First-principles data

With rev-vdW-DF2, we obtain for TiCl4* + Si* → TiCl3* + SiCl* on the Si/Ti-terminated Ti5Si3(0001) surface (remark: this method puts whole depositions too far uphill; the program warned about an electronic state) a surface reaction energy ΔE, each adsorbate in its own cell of -0.82 eV. Calculations on the reaction BH2F* → BHF* + H* on Rh(100) with rev-vdW-DF2 (remark: not checked against measurements) yield a surface reaction energy ΔE, each adsorbate in its own cell of -1.42 eV. With rev-vdW-DF2//r2SCAN+rVV10, we obtain for the etch step *RuBr + *Br → RuBr2(g) (the Ru is an adatom, and takes Br from the terrace) on Br-covered RuAl(110) (1.0 Br/nm² on the terrace) (surface unit cell of 1.00 nm²) (remark: not checked against measurements; its electronic state is in doubt; r2SCAN+rVV10's magnetism here may be an artefact) a reaction energy to the adsorbed products, before desorption of 0.22 eV. Calculations on the reaction HCHO* → CH2* + O* on Hf/N-terminated HfN(100) with optB88-vdW//rev-vdW-DF2 (remark: not checked against measurements) yield a surface reaction energy ΔE, each adsorbate in its own cell of -0.20 eV. With rev-vdW-DF2, we obtain for cleavage of SiHCl3* into SiHCl2* and Cl* on CoSi(100) with Co/Si termination and 1.9 preadsorbed Cp per nm² (1.56 nm² surface supercell) (remark: not checked against measurements) a surface reaction energy ΔE, each adsorbate in its own cell of -1.34 eV. Calculations on the reaction Co(tmeda)Cl2* + Si* → Co(tmeda)Cl* + SiCl* on Co(0001) (tmeda: tetramethylethylenediamine) with r2SCAN+rVV10//rev-vdW-DF2 (remark: this method puts whole depositions too far uphill; a bond is so stretched that an adsorbate may be little more than its pieces; a pose with a barely broken bond is lower) yield a surface reaction energy ΔE, each adsorbate in its own cell of 0.33 eV. Calculations on AlCl2* + CuCl* -> AlCl3* + Cu* on Al/Cu-terminated θ CuAl2 (101) with optB88-vdW//rev-vdW-DF2 (remark: this method puts whole depositions too far uphill) yield a surface reaction energy ΔE, each adsorbate in its own cell of -0.23 eV. With ωB97M-V//r2SCAN+rVV10, we obtain for the ligand transfer F* + HCl → Cl* + HF, which hands Cl to the added Zn atom (originally bonded to 5 F) on ZnF2(110) with one added ZnF2 unit (1.65 nm² cell) (remark: not checked against measurements; the product has a lower form) a net reaction energy including product desorption, relative to the separated reactants of -0.08 eV and a reaction energy of the product desorption step of 0.76 eV. Calculations on Si3H8* dissociation to SiH3SiHSiH3* + H* on the Ni/Si termination of NiSi(111), EtCp-precovered at 1.9 nm⁻² (1.54 nm² surface supercell) with optB88-vdW//rev-vdW-DF2 (remark: not checked against measurements) yield a surface reaction energy ΔE, each adsorbate in its own cell of -1.49 eV. With RPBE//rev-vdW-DF2, we obtain for the elementary step SiF3I* + * → SiF2I* + F* on Mo5Si3(110) with Si termination (remark: not checked against measurements) a surface reaction energy ΔE, each adsorbate in its own cell of -0.54 eV. Calculations on the reaction O-H* + O-Sn(OMe)3* → (O)2Sn(OMe)2* + MeOH (later ligand exchange; following O-H* + Sn(OMe)4 → O-Sn(OMe)3* + MeOH; the grafted Sn is bonded to one O and one OH of the surface) on hydroxylated rutile SnO2(110), with 4.7 terminal OH and 4.7 bridging OH per nm² (1.29 nm² cell) with ωB97M-V//r2SCAN+rVV10 (remark: not checked against measurements; sensitive to the slab's thickness; the starting surface has a lower form) yield an energy of reaction to the separated products of 0.96 eV, an overall reaction energy to separated products, best site found of 0.94 eV, a reaction energy to the adsorbed products, before desorption of 0.14 eV and an E_des (product) of 0.82 eV. Calculations on the reaction Si-Si + H2S → Si-SH + H-Si of one molecule with one Si-Si bond in amorphous H12Si108 (a-Si:H, 10 at.% H) (Si bonded to 4 Si is attacked and Si bonded to 4 Si leaves, its back bonds at 99°, 104° and 119° to the one 2.35 Å bond chosen for a low TS) with PBE0-D3(BJ) on r2SCAN+rVV10 geometries (remark: the same calculation in r2SCAN+rVV10 missed its lab check on reaction energies; a learned potential made the glass; other bonds change too; some cells of the glass have a lower form) yield a reaction energy relative to the gas-phase molecule and the pristine glass (negative = exothermic) of -0.53 eV. With RPBE//r2SCAN+rVV10, we obtain for the reaction O-SnBr3* + H2O → O-SnBr2(OH)* + HBr (co-reactant's ligand exchange; following O-H* + SnBr4 → O-SnBr3* + HBr; the grafted Sn is bonded to three O of the surface) on amorphous InGaZnO4 with 6.9 OH per nm² (1.16 nm² cell) (remark: not checked against measurements; one patch of a glass that a learned potential made; other bonds change too) an overall reaction energy, from separated reactants to separated products of 0.78 eV, a reaction energy ΔE, separated reactants → adsorbed products (before desorption) of 0.68 eV and an E_des (product) of 0.09 eV. Calculations on the reaction O-SiH2(NEt2)* + O → O-SiH2(NEtCHMe)* + OH (hydrogen abstraction by a radical; following O-H* + SiH2(NEt2)2 → O-SiH2(NEt2)* + HNEt2; the grafted Si is bonded to one O of the surface) on α-cristobalite SiO2(101) at a hydroxyl coverage of 4.9 nm⁻² (one OH per silanol Si) (1.63 nm² surface cell) with r2SCAN+rVV10 (remark: not checked against measurements) yield an energy of the separated products relative to the separated reactants of -0.55 eV. With optB88-vdW//rev-vdW-DF2, we obtain for the surface reaction HCOOH_ads → CHOH_ads + O_ads on Ir(211) with 12.8 × 10¹⁴ cm⁻² of preadsorbed F (1.09 nm² surface supercell) (remark: not checked against measurements; the layer rearranges into a higher form than its reference, and a lower one may exist) a surface reaction energy ΔE, each adsorbate in its own cell of 0.61 eV. Calculations on the ligand transfer F* + CH3COCl → Cl* + CH3COF, which hands Cl to a top Ga atom (originally bonded to 3 F and 2 O) on fluorinated β-Ga2O3(010), with 11.6 F per nm² (1.37 nm² cell) with HSE06-D3(BJ)//r2SCAN+rVV10 (remark: not checked against measurements; the ligand ends on another atom; the surface is metastable, as it has a lower form) yield a net reaction energy including product desorption, relative to the separated reactants of -0.61 eV. With r2SCAN+rVV10, we obtain for the etch step *Al + *OH + HCl(g) + H2O(g) → *Al-Cl + H2O(g) + H2O(g) (HCl turning OH into H2O, with H2O as the proton's relay) on hydroxylated α-Al2O3(1-102) with 4.1 terminal and 4.1 bridging OH per nm² (1.22 nm² supercell) (remark: not checked against measurements; the path is probably at a poor site) an energy of the separated products relative to the separated reactants of -0.01 eV and an energy of the adsorbed products relative to the separated reactants of -2.33 eV. With rev-vdW-DF2, we obtain for the reaction Si3H8* → SiH3SiH2* + SiH3* on Si-terminated HfSi(210) (axes b < c < a) (remark: not checked against measurements; an adsorbate has partly split) a surface reaction energy ΔE, each adsorbate in its own cell of -0.55 eV. Calculations on the reaction Mo(CH2CHCH2)(CO)2* → Mo(CO)2* + CH2CHCH2* on Mo(111) with rev-vdW-DF2 (remark: this method puts whole depositions too far uphill) yield a surface reaction energy ΔE, each adsorbate in its own cell of 0.38 eV. Calculations on the etch step (*Ge)(*GeH)(*Si)SiH → the surface without it + SiH2(g) (SiH2 leaving, with its neighbour's H) on H-terminated Si0.5Ge0.5(100)-(2×1) with one H per dimer atom (at the Si that starts bonded to H at 1.49, Si at 2.36, Ge at 2.40 and Ge at 2.45 Å, whose 2.40 Å bond breaks, whose 2.36 Å bond breaks, whose 2.45 Å bond breaks, 1.22 nm² cell) with RPBE//r2SCAN+rVV10 (remark: r2SCAN+rVV10 missed its lab check on desorption; for the first to leave a perfect terrace; one random arrangement of the alloy; other bonds change too) yield a reaction energy for infinitely separated products of 4.43 eV. With rev-vdW-DF2//r2SCAN+rVV10, we obtain for the reaction Pt(MeCp)Me3 → Pt(MeCp)Me2* + Me* (dissociative adsorption) on clean Al(111) (surface cell area 1.10 nm²) (remark: not checked against measurements; other bonds change too) an E_rxn (product vs. separated reactants) of -2.92 eV. Calculations on the etch step F2(g) → 2 F (together on 1 Hf), with the surface's Hf-O and O-O formed, and O-Hf parted (F2 breaking its F-F bond) on clean a-HfO2 (surface unit cell of 1.19 nm²) with RPBE//r2SCAN+rVV10 (remark: not checked against measurements; one patch of a glass that a learned potential made; other bonds change too) yield a product energy with respect to the separated reactants of -3.01 eV. Calculations on the reaction Si-O + HBr → Si-Br + H-O of one molecule with one Si-O bond in glassy SiO_x at x = 1.75 (Si40O70 structural model) (scissile bond of 1.64 Å chosen to give a low-energy product, attacked Si center 4-fold coordinated by O, departing O 2-fold by Si with a bond angle of 128°) with r2SCAN on r2SCAN+rVV10 geometries (remark: the same calculation in r2SCAN+rVV10 missed its lab check on reaction energies; the glass is a bond-switching model) yield a reaction energy relative to the gas-phase molecule and the pristine glass (negative = exothermic) of -0.12 eV. Calculations on the reaction Si3H8* → SiH3SiH2SiH2* + H* on Si-terminated NbSi2(10-12) precovered with 5.2 I per nm² (1.53 nm² cell) with RPBE//rev-vdW-DF2 (remark: not checked against measurements; an adsorbed state may be short-lived; the layer rearranges into a higher form than its reference, and a lower one may exist) yield a surface reaction energy ΔE, each adsorbate in its own cell of -0.67 eV. With rev-vdW-DF2 on r2SCAN+rVV10 geometries, we obtain for the reaction Si-O + CH3OH → Si-OCH3 + H-O of one molecule with one Si-O bond in amorphous SiOCN with 11% H (modelled as Si40O40N18C10H14) (at one 1.63 Å bond picked for a low transition state, with the attacked Si bonded to 4 O, and the leaving O to 2 Si at an angle of 144° to the bond) (remark: the same calculation in r2SCAN+rVV10 missed its lab check on reaction energies; the glass is a bond-switching model) a reaction energy relative to the gas-phase molecule and the pristine glass (negative = exothermic) of -0.75 eV. With ωB97M-V//r2SCAN+rVV10, we obtain for the ligand transfer F* + BCl3 → Cl* + BFCl2, which hands Cl to a top Al atom (originally bonded to 5 F; already with 1 Cl in place of as many F) on α-AlF3(01-12) at its fivefold site (1.92 nm² cell) (remark: not checked against measurements; other bonds change too; the ligand ends on another atom) a reaction energy from the most stable bound state found to the separated products of 1.16 eV. Calculations on the reaction H2* → 2 H* on Al/Ir-terminated IrAl(110) precovered with 3.9 Al per nm² (1.02 nm² surface supercell) with RPBE//rev-vdW-DF2 (remark: not checked against measurements) yield a surface reaction energy ΔE, each adsorbate in its own cell of -1.26 eV. With rev-vdW-DF2, we obtain for the dissociation of adsorbed SiBr3 into adsorbed SiBr2 and Br on Mo/Si-terminated tetragonal MoSi2(110) (remark: not checked against measurements) a surface reaction energy ΔE, each adsorbate in its own cell of -0.41 eV. Calculations on the dissociation of adsorbed CH3C(O)CC(CH3)O into adsorbed CH3CCC(CH3)O and O on the Co/Si-terminated CoSi2(110) surface with rev-vdW-DF2 (remark: not checked against measurements; the surface itself rearranges) yield a surface reaction energy ΔE, each adsorbate in its own cell of -0.99 eV. With RPBE//rev-vdW-DF2, we obtain for the reaction Rh(CH2CHCH2)(CO)* → Rh(CO)* + CH2CHCH2* on Al/Rh-terminated RhAl(110) precovered with 4.9 AlCl per nm² (1.01 nm² surface supercell) (remark: this method puts whole depositions too far uphill; an adsorbed state may be short-lived) a surface reaction energy ΔE, each adsorbate in its own cell of -0.58 eV. With optB88-vdW//rev-vdW-DF2, we obtain for the reaction Pt(MeCp)(CH3)3* → Pt(MeCp)(CH3)2* + CH3* on Pt(111) (remark: this method puts whole depositions too far uphill; an adsorbate's ring lies on the surface, and has nearly left its metal) a surface reaction energy ΔE, each adsorbate in its own cell of -2.04 eV. Calculations on the etch step (*O)SiF3 + HCl(g) → *OH + SiClF3(g) (HCl breaking the last Si-O back bond; once the site has reacted with 2 HF; the site also has a dative bond to *NH2) on amorphous Si2N2O surface with 1.7 NH2/nm², 3.4 OH/nm² and 3.4 NH/nm² (Si centre, initial d(Si–F) = 1.64, 1.64, 1.67 Å, d(Si–N) = 1.75 Å, d(Si–O) = 1.77 Å, breaking the bond initially 1.77 Å long, 1.18 nm² cell) with HSE06-D3(BJ)//r2SCAN+rVV10 (remark: not checked against measurements; its edge-sharing tetrahedra may be unusually reactive; one patch of a glass that a learned potential made; one site of one small amorphous model; the reference surface relaxed to a lower form; the surface is metastable, as it has a lower form) yield an energy of the separated products relative to the separated reactants of 0.26 eV.